Se-doped BAs (F-43m, 5.7×10²⁰ cm⁻³, 1.56% of As sites substituted), periodically repeated neutral dopants, lattice constants fixed at the undoped r2SCAN values, no SOC by HSE06 on r2SCAN geometries (remark: this method missed its lab check) => calculated shift in band-gap energy when the undoped host is given as many electrons, balanced by a uniform positive background charge -0.019 eV, electron effective mass from the plasma frequency (undoped host in jellium, same n) 0.323 m_0, bare plasma energy of the jellium-doped host at the same electron density 1.56 eV
BAs (F-43m) with 6.25% of the As atoms replaced by Te (2.3×10²¹ cm⁻³), periodically repeated neutral dopants, lattice constants fixed at the undoped r2SCAN values, no SOC by TASK on r2SCAN geometries (remark: the same calculation in HSE06 missed its lab check) => calculated shift in band-gap energy when the undoped host is given as many electrons, balanced by a uniform positive background charge -0.039 eV, electron effective mass from the plasma frequency (undoped host in jellium, same n) 0.386 m_0, bare plasma energy of the jellium-doped host at the same electron density 2.85 eV
Si-doped InSb (F-43m, 9.0×10²⁰ cm⁻³, 6.25% of In sites substituted), periodically arranged neutral impurities, cell dimensions from r2SCAN+rVV10 for the undoped crystal, no spin-orbit interaction by HSE06 on r2SCAN geometries (remark: this method missed its lab check) => calculated shift in band-gap energy when the undoped host is given as many electrons, balanced by a uniform positive background charge -0.036 eV
α-Ga2O3 (R-3c) with Ta on 1.56% of the Ga sites (6.5×10²⁰ cm⁻³), periodic array of neutral dopants, at the undoped r2SCAN lattice, site symmetry 1, no spin-orbit coupling by r2SCAN meta-GGA (remark: the same calculation in HSE06 missed its lab check; another form is close in energy, and other methods may prefer it) => calculated shift in band-gap energy when the undoped host is given as many electrons, balanced by a uniform positive background charge -0.009 eV, electron effective mass from the plasma frequency (undoped host in jellium, same n) 0.373 m_0, bare plasma energy of the jellium-doped host at the same electron density 1.55 eV
BP (F-43m) with 6.25% of the B atoms replaced by Be (2.7×10²¹ cm⁻³), periodically repeated neutral dopants, lattice constants fixed at the undoped r2SCAN values, no SOC by HSE06 on r2SCAN geometries (remark: this method missed its lab check) => calculated carrier-induced bandgap shift at matched hole density (undoped host, uniform neutralising background) -0.044 eV, optical effective mass of the undoped host with the same number of holes in a jellium background 0.434 m_0, bare plasma energy of the undoped host with the same number of holes in jellium 2.92 eV
MgZnO$_2$:Cl (space group Pmc2₁) with Cl substituting 6.25% of O, [Cl_O] = 2.6×10²¹ cm⁻³, ordered alloy, periodic array of neutral dopants, site beside 2 Mg and 2 Zn, at the undoped r2SCAN lattice, site symmetry m, no spin-orbit coupling by r2SCAN meta-GGA (remark: the same calculation in HSE06 missed its lab check; another form is close in energy, and other methods may prefer it) => calculated shift in band-gap energy when the undoped host is given as many electrons, balanced by a uniform positive background charge -0.062 eV, increase in the optical gap ΔE$_g$,opt (undoped host, equal electron density in jellium) 1.539 eV, electron effective mass from the plasma frequency (undoped host in jellium, same n) 0.599 m_0, bare plasma energy of the jellium-doped host at the same electron density 2.47 eV
BP (F-43m) with 6.25% of the B atoms replaced by Si (2.7×10²¹ cm⁻³), periodically repeated neutral dopants, lattice constants fixed at the undoped r2SCAN values, no SOC by r2SCAN meta-GGA (remark: the same calculation in HSE06 missed its lab check) => calculated shift in band-gap energy when the undoped host is given as many electrons, balanced by a uniform positive background charge -0.020 eV, electron effective mass from the plasma frequency (undoped host in jellium, same n) 0.443 m_0, bare plasma energy of the jellium-doped host at the same electron density 2.89 eV
InN (space group P63mc) with 1.39% S occupancy of the N sites (4.5×10²⁰ S atoms per cm³), periodically repeated neutral dopants, lattice constants fixed at the undoped r2SCAN values, no SOC by TASK on r2SCAN geometries (remark: the same calculation in HSE06 missed its lab check) => calculated shift in band-gap energy when the undoped host is given as many electrons, balanced by a uniform positive background charge -0.024 eV, increase in the optical gap ΔE$_g$,opt (undoped host, equal electron density in jellium) 1.263 eV, electron effective mass from the plasma frequency (undoped host in jellium, same n) 0.307 m_0, bare plasma energy of the jellium-doped host at the same electron density 1.41 eV